First-principles data

Q: What does r²SCAN+SOC give for orthorhombic Ag6 Au2 Sb1 (space group Immm) (remark: doubtful: it includes the strain energy of another functional's geometry)?
A: The ΔHf is 0.01 eV per atom.